Computed values

HISS run on Y2Pt9Ag (space group P4/mmm), neutral Pt-on-Y antisite, 24-atom cell finished: density of states within about 0.4 eV of the Fermi energy = 0.666 states/eV per atom